[SG4] Ba5Bi2OSe (No. 123): cell volume per atom = 36.6 Å^3/atom
[PET-OMAD-S (machine-learned potential)] LiTiNO (No. 59): minimum optical phonon frequency ω_min at the Γ point (imaginary modes negative) = 134.3 cm⁻¹
[vdW-DF-cx] L12 Pt3Sn (No. 221), +2% strain applied along the [111] axis: DOS within ~0.2 eV of EF = 0.312 states/eV per atom, ⟨vF⟩ = 2.955 10⁵ m/s, total energy per atom referenced to zero strain = 4.274 meV per atom, σ (uniaxial, tension positive) = 4.291 GPa
[GGA-PBEsol] Be2BO3H (R-3c), -3% biaxial strain in the (0001) plane: reciprocal of the direction-averaged inverse hole effective mass = 1.419 m₀, total energy per atom referenced to zero strain = 23.68 meV per atom, ⟨σ∥⟩ (tension positive) = -13.33 GPa
[r²SCAN] ordered In0.5Ga0.5P0.5Sb0.5 (No. 156): cell volume per atom = 27.2 Å^3/atom
[GGA-PBEsol] Pb3SnHgSe5 (No. 160): cell volume per atom = 26.8 Å^3/atom
[HSE] Sc3NiZn2 (P-3m1), at 9 GPa: theoretical E_gap = 0.00 eV
[r²SCAN] YMo4Cu3O12 (No. 204): bulk modulus B = 227 GPa
[r²SCAN] L12 Pt3Ag (Pm-3m), -0.5% uniaxial strain along [110]: mass per unit volume = 18.39 g/cm3, average nearest-neighbour interatomic distance = 2.795 Å, minimum distance from Ag to its nearest neighbors = 2.795 Å, maximum distance from Ag to its first-shell neighbors = 2.810 Å, mean lateral strain ε_lat = 0.182 %
[r²SCAN+D3(BJ)] Te2Se (P-3m1): cell volume per atom = 28.2 Å^3/atom
[rMS-RPBEl] RhGe2 (No. 225): cell volume per atom = 17.1 Å^3/atom
[GGA-PBEsol] ordered CuIn0.5Al0.5O2 (No. 10), (100) in-plane biaxial strain of -1%: reciprocal of the direction-averaged inverse hole effective mass = 1.132 m₀, total energy per atom referenced to zero strain = 1.760 meV per atom, ⟨σ∥⟩ (tension positive) = -2.168 GPa
[SevenNet-l3i5 (machine-learned potential)] Li2ZnGeTe4 (No. 121) (remark: without LO-TO splitting): highest optical phonon frequency at Γ = 326 cm⁻¹
[HSE12] ZrCu4Mg (F-43m): cell volume per atom = 14.7 Å^3/atom
[GGA-PBEsol] CoAu3C6N6 (P-31m) (remark: doubtful: two programs disagree under PBEsol): me* = 1.49 m₀
[PET-MAD-S 1.6 (machine-learned potential)] Ni3AgCuGa3 (No. 25), (100) in-plane biaxial strain of +1.5%: total energy per atom referenced to zero strain = 3.243 meV per atom, ⟨σ∥⟩ (tension positive) = 2.616 GPa